Calculated properties

Compound, System, Method, Remark, "lg r at 400 °C (reaction frequency r per bond in s⁻¹, gas uptake equilibrated at 1 bar)", "lg r at 900 °C (reaction frequency r per bond in s⁻¹, gas uptake equilibrated at 1 bar)"
InGaZnO4 in the amorphous state, "reaction Zn-O + CH3OH → Zn-OCH3 + H-O of one molecule with one Zn-O bond, for cleavage of an individual 1.97 Å Zn–O bond chosen for a low-lying transition state, target Zn bearing 4 O, departing O shared by 2 Zn and 2 In at 84°, 113° and 166° to that bond", transition-state theory on r²SCAN+rVV10, "not checked against measurements; a learned potential made the glass; other bonds change too; the search is unsure in glasses with a metal; the highest of 2 saddles; rough, as the saddle's unstable mode wasn't resolved; a higher saddle may lie on the way; no tunnelling or back reaction", -3.8, -0.9